With r2SCAN, we obtain for Y3GaO6 (#36) an energy above hull (E_hull) of 1 meV/atom, a cohesive energy (E_coh) of 6.67 eV atom⁻¹ and a calculated density of 5.42 g cm⁻³.
With r2SCAN, we obtain for the (001) surface plane of barium pyroborate (Ba2B2O5) (#14) (O termination above Ba) a Δz of surface O (positive away from the slab center) of 0.00 Å.
Calculations on interstitial Si (Si_i) in silicon oxide phosphate (Si5O(PO4)6) (#148) with DD-RSH-CAM (remark: further charges may be stable) yield a (2+/4+) transition level above the valence band of 2.51 eV, a (2+/4+) transition level below the conduction band of 8.41 eV, a (0/2+) transition level above the valence band of 6.29 eV, a (0/2+) transition level below the conduction band of 4.63 eV, a (1-/0) acceptor level above the valence band of 8.34 eV and a (1-/0) acceptor level below the conduction band of 2.57 eV.
With r2SCAN, we obtain for the (001) LiIrSn4 surface (#140) (a half-occupied layer of Li termination above 2 Sn) a γ_surf of 0.6 J m-2.